Crystal; Symmetry; Case; Functional; Remark; Result
interfacial Ge dangling bond (Si₂Ge back-bonds) at SiO₂ on unstrained Si₀.₅Ge₀.₅(001); -; 0.5 Å into the Si0.5Ge0.5 from interface 2, Fermi level at the VBM of Si0.5Ge0.5, against H2 molecules; DFT-r2SCAN; "one site in one model; not checked against measurements"; "defect formation energy from the H-passivated site, charge state +1 1.70 eV; defect formation energy from the H-passivated site, charge state 0 0.99 eV; defect formation energy from the H-passivated site, charge state -1 0.90 eV"
amorphous InGaZnO4 of low density (4.75 g/cm³); -; "O atom (bonded to 1 In, 1 Ga and 1 Zn; 3.67 Å from the defect) at interstitial H (charge +1; as a hydroxyl; nearest metals Zn at 2.4 Å, In at 2.5 Å, Zn at 2.6 Å, Ga at 3.3 Å and Ga at 3.7 Å)"; DFT-r2SCAN; "such values missed their lab check; a learned potential made the glass"; "¹⁷O C_Q 5.39 MHz; quadrupole asymmetry parameter η 0.21"
Ru(OH)⁻ formation through loss of neutral OH in DEA to gaseous Ru(OH)₂; -; -; ωB97M-V//ωB97X-D3(BJ); "not checked against measurements; a ground state's spin is unsure"; thermodynamic energy threshold E_thr at 0 K 3.03 eV
Nb_W–H_ad defect pair in a free-standing trigonal-prismatic (2H) WS₂ monolayer; -; -; rev-vdW-DF2; "the same atoms are lower as another defect; a lower bound, as the guest's own compounds aren't counted; not checked against measurements"; "formation energy E_f (q = 0, W-rich, μ_Nb from bcc Nb, μ_H from H₂ gas) -0.16 eV; formation energy E_f (q = 0, S-rich, μ_Nb from bcc Nb, μ_H from H₂ gas) -2.65 eV"
bare Ru(0001); -; "reaction EtSH → SEt* + H* (by S-H scission; EtSH = ethanethiol), 1.01 nm² cell"; optB88-vdW//r²SCAN+rVV10; not checked against measurements; reaction energy before product desorption, relative to the separated reactants -2.85 eV
CoSi2; Fm-3m; free-standing 0.71 nm thick (100) film, 5 atomic layers, both faces Si-terminated, with 7.1 N atoms/nm² adsorbed in an ordered layer on the top face, 300 K, current along [011]; PBEsol on rescaled r²SCAN geometries; not checked against measurements; "conductance per unit width in the ballistic limit 5.04 G₀/nm; Sharvin conductance per unit area 0.551 ×10¹⁵ S/m²; ballistic conductance per unit area relative to bulk 0.685; conductivity ratio σ/σ_bulk assuming equal, constant relaxation times 0.507; ballistic conductance ratio G/G_clean (same crystallographic direction) 0.743"
α-quartz SiO₂; -; oxygen-site carbon, charge 0, spin 1, about C1 symmetry, nucleus: O with 2 Si at 1.61 to 1.62 Å, 2.79 Å from the atom with the most spin; DD-PBE0 on HSE06 geometries; -; "¹⁷O isotropic hyperfine coupling constant -2.44 MHz; axial component of the ¹⁷O hyperfine tensor, (A∥ − A_iso)/2 -2.02 MHz; quadrupolar coupling constant χ of oxygen-17 -5.26 MHz; site spin magnetisation (Voronoi-cell integration) 0.025 electrons"
a-InGaZnO (In:Ga:Zn = 1:2:1); -; "In atom (neighbours O at 2.05, 2.13, 2.16, 2.26 and 2.37 Å; nearest metal Ga at 2.79 Å; 2.13 Å from the defect) at an O vacancy (charge +1; the missing O was bonded to 1 In, 1 Ga and 1 Zn; nearest metals Ga at 1.9 Å, In at 2.1 Å, Zn at 2.1 Å, Zn at 3.4 Å and Ga at 3.5 Å)"; LAK on r²SCAN geometries; "not checked against measurements; a learned potential made the glass; the isotropic part lacks core polarization; this form is never the stable one in HSE06"; "¹¹⁵In Fermi contact hyperfine coupling 1129 MHz; weakest principal hyperfine coupling to the indium-115 nucleus 1081 MHz; intermediate-magnitude principal value of the ¹¹⁵In hyperfine tensor 1083 MHz; largest-magnitude principal value of the ¹¹⁵In hyperfine tensor 1224 MHz"